compound  space group  functional  result  experiment
MgAl$_4$S$_7$ (magnesium aluminum sulfide)  Pmn2$_1$  DFT-HSE06  high-frequency relative permittivity 4.03; refractive index n 2.01; birefringence δ 0.064; R (below E$_g$) 0.112; electronic polarisability 34.3 Å³ per formula unit  -
strontium magnesium molybdate  I4/m  DFT-r2SCAN  high-frequency relative permittivity 4.41; phonon contribution to the static permittivity 19.0; refractive index n 2.10; birefringence δ 0.007; R (below E$_g$) 0.126; electronic polarisability 15.6 Å³ per formula unit  -
apatite-type Ba$_5$Os$_3$O$_{15}$Cl  -  DFT-HSE06  high-frequency relative permittivity 3.59; refractive index n 1.89; birefringence δ 0.056; R (below E$_g$) 0.096; electronic polarisability 45.1 Å³ per formula unit  -
β-LFP  -  DFT-HSE06  high-frequency relative permittivity 2.97; refractive index n 1.72; birefringence δ 0.026; R (below E$_g$) 0.071; electronic polarisability 6.72 Å³ per formula unit  LiFePO4 (triphylite, Pnma): refractive index = 1.702 (at 589 nm, greatest principal value), size of the birefringence = 0.007 (at 589 nm)
Zn$_2$TaN$_3$ (zinc tantalum nitride)  Cmc2$_1$  DFT-HSE06  high-frequency relative permittivity 5.88; refractive index n 2.42; birefringence δ 0.057; R (below E$_g$) 0.173; electronic polarisability 11.2 Å³ per formula unit  -
Na$_2$BSO$_4$F$_3$  P$\bar{1}$  DFT-HSE06  high-frequency relative permittivity 2.02; refractive index n 1.42; birefringence δ 0.016; R (below E$_g$) 0.030; electronic polarisability 7.86 Å³ per formula unit  -
BaLu$_2$O$_4$ (barium lutetium oxide)  Pnma  DFT-r2SCAN  high-frequency relative permittivity 4.11; phonon contribution to the static permittivity 13.3; refractive index n 2.03; birefringence δ 0.032; R (below E$_g$) 0.115; electronic polarisability 12.6 Å³ per formula unit  -
Ca$_5$Si$_2$N$_6$  C2/c  DFT-HSE06  high-frequency relative permittivity 4.53; refractive index n 2.13; birefringence δ 0.037; R (below E$_g$) 0.130; electronic polarisability 23.8 Å³ per formula unit  -